Formula, Space group, System, Theory, Remark, Result
monoclinic zinc bismuth oxide (ZnBi2O4), C2/m, -, r2SCAN+rVV10, -, direction-averaged hole mass mh (harmonic mean) 0.989 m_e
ScNiC2, P4/nmm, "(100) surface, 10.0 Å film", DFT (PBEsol), -, electronic DOS in a window of about ±0.2 eV centered on the Fermi energy 0.464 states/eV per atom
rhombohedral ordered Hf0.75Ti0.25S2, R-3m, -, DD-r2SCANH, -, calculated largest spacing between adjacent energy levels near the Fermi level 1.532 eV; calculated highest occupied to lowest unoccupied eigenvalue gap 1.532 eV
D019 Mg3Y, P63/mmc, "neutral Mg interstitial, 24-atom cell", HSE06 hybrid DFT, -, electronic DOS in a window of about ±0.4 eV centered on the Fermi energy 0.520 states/eV per atom
Zr-Ti-Ag compound ZrTiAg, -, "slab cut parallel to the (101) plane, about 10 Å thick, with gold in place of the outermost silver", DFT (PBEsol), -, average nearest-neighbor distance ⟨dNN⟩ 2.783 Å; vertical height h between the lowest and highest atoms 8.406 Å; distance from a substituted site to the nearest host atom in the film 2.800 Å
V3Mo3Si2, R32, -, DFT (PBEsol), -, cell volume per atom 13.4 Å3/atom
tetragonal HfSiC2, P-4m2, -, HSE06 hybrid DFT, -, calculated largest spacing between adjacent energy levels near the Fermi level 0.486 eV; calculated highest occupied to lowest unoccupied eigenvalue gap 0.486 eV
monoclinic CoPS, P21/c, "(010) facet, 13.4 Å slab", r2SCAN+rVV10, -, IP 5.15 eV
epsilon-In2S3, -, "Re_In, 1 out of 12", r2SCAN+D3(BJ)-ATM, -, calculated highest occupied to lowest unoccupied eigenvalue gap 0.000 eV
tetragonal ordered PbSe0.375Te0.625, P-4m2, "neutral V_Te (site 4 of 4), supercell of 32 atoms", r2SCAN+rVV10, -, total spin magnetic moment of the cell 0.000 μB; max. atomic spin moment ms 0.000 μB
Hf-In compound Hf5In2, -, "slab cut parallel to the (100) plane, film thickness ~13 Å, {211}-oriented with respect to the parent cubic axes, Nb in place of the outermost Hf", r2SCAN meta-GGA, -, WF 3.88 eV
Sc6Ru5Co, Immm, -, HSE06 hybrid DFT, -, electronic DOS in a window of about ±0.4 eV centered on the Fermi energy 0.484 states/eV per atom
manganese nitride (Mn3N), -, "slab cut parallel to the (11-20) plane, roughly 8 angstroms thick", DFT (PBEsol), doubtful, WF 4.13 eV
tetragonal Nb-Ru-In compound Nb2Ru3In, P4/mmm, -, vdW-DF-cx, -, electronic DOS in a window of about ±0.2 eV centered on the Fermi energy 0.850 states/eV per atom
hexagonal BaGaBO3F2, P63/m, "Zn_Ga, 1 out of 6", r2SCAN meta-GGA, -, total spin magnetic moment of the cell 1 μB; max. atomic spin moment ms 0.119 μB
CsSrCl3, P4/mbm, "Se substituting for Cl (2-fold site), 1 in 18", DFT (PBEsol), -, substitution energy E_sub 3.35 eV